| formula | space group | system | measured | method | remark | formation energy [eV per atom] |
|---|---|---|---|---|---|---|
| α-Ge₃N₄ | - | - | Ge3N4 (phase not stated): formation enthalpy = -61.9 kJ/mol (298 K) | PBE+D3(BJ) | doubtful: it includes the strain energy of another functional's geometry | -0.13 |
| TiOS | Cmmm | - | - | MS2 | doubtful: it includes the strain energy of another functional's geometry | -2.14 |
| TaVW₂ | Pmmm | - | - | SevenNet-0 (machine-learned potential) | - | -0.16 |
| SnSSe | P3m1 | - | - | PBE+D3(BJ) | - | -0.44 |
| LuPb₂AsO₆ | P4/mmm | - | - | r²SCAN | doubtful: it includes the strain energy of another functional's geometry | -1.75 |
| TiSn₂S₃Se₃ | - | 2D form | - | GGA-PBEsol | - | -0.55 |
| NdCr₄Al₈ | I4/mmm | - | - | GGA-PBE | - | -0.19 |
| SiS₂ | P4₂/nmc | - | SiS2 (Ibam): formation enthalpy = -250.6 kJ/mol (298 K) | LDA | - | -0.70 |